DFT results

Within PBEsol, a (11-20) slab of Pd3Fe (space group R-3m) (8.2 Å thick film) is found to have a workfunction of 4.73 eV.

Within HSE06, the (001) surface of CaPtSi (space group P213) (12.6 Å film) is found to have a workfunction of 3.79 eV.

A (11-20) slab of Zn2CuBa (space group R3m) (6.5 Å thick film) was studied in r²SCAN, where its workfunction equals 2.15 eV.

A (100) slab of Hf2BN (space group Cmcm) (8.3 Å thick film) was studied in HSE06, where its workfunction equals 3.84 eV.

Within HSE03, a (110) slab of Sn4Ni2Co (space group C2/m) (11.3 Å thick film) is found to have a workfunction of 4.48 eV.

A (10-10) slab of Ga3PdRh2Sc3 (space group P-62m) (12.4 Å thick film) was studied in r²SCAN+SOC, where its workfunction equals 3.85 eV.

Within HISS, a (100) slab of NiCoLaAs2 (space group I-4m2) (8.1 Å thick film) (remark: doubtful) is found to have a workfunction of 4.20 eV.

Within HSE06, the (110) surface of FeNiZn2 (space group P4/mmm) (7.4 Å film) (remark: doubtful) is found to have a workfunction of 4.29 eV.

Within r²SCAN+SOC, a (010) slab of Nb2TaSc3C6 (space group C2/m) (14.3 Å thick film) is found to have a workfunction of 3.69 eV.

A (010) slab of Ag4La5 (space group C2/m) (8.0 Å thick film) was studied in HSE06, where its workfunction equals 2.85 eV.

The (100) surface of MnAu6Ag2 (space group C2/m) (8.6 Å film) was studied in PBEsol, where its workfunction equals 4.79 eV.

A (010) slab of Pd5Rh (space group Cmmm) (5.8 Å thick film) was studied in r²SCAN, where its workfunction equals 5.07 eV.